Q: What does r2SCAN+rVV10 with HSE06 band edges give for the rhombohedral ZnTiO₃(0001)/orthorhombic SrCaSi(100) heterojunction?
A: The valence-band offset (ZnTiO₃ minus SrCaSi) is -3.44 eV and the conduction-band offset (ZnTiO₃ minus SrCaSi) is 0.48 eV.

Q: What does a dielectric-dependent hybrid + spin-orbit coupling give for the Sr₀.₅Pb₀.₅SnO₃–BaHf₀.₇₅Ti₀.₂₅O₃ heterointerface on La₀.₅Bi₀.₅ScO₃(001)?
A: The valence-band offset (Sr₀.₅Pb₀.₅SnO₃ minus BaHf₀.₇₅Ti₀.₂₅O₃) is 0.635 eV, the theoretical Eg(Sr₀.₅Pb₀.₅SnO₃) is 3.323 eV and the theoretical Eg(BaHf₀.₇₅Ti₀.₂₅O₃) is 4.531 eV.

Q: What does r2SCAN+rVV10 give for a film of K(110) on antifluorite-type Na₂O(110) (remark: this method failed a lab check: a work of adhesion's change between two substrates)?
A: The reversible work per unit area to separate the interface into two free surfaces is 0.47 J/m2, the min(W_sep, 2γ_metal) is 0.26 J/m2 and the equilibrium contact angle is 0 °.

Q: What does DFT-r2SCAN give for a Rh₂Si contact to Si(001), with interfacial Er?
A: The interface energy per unit area is -0.06 J/m2.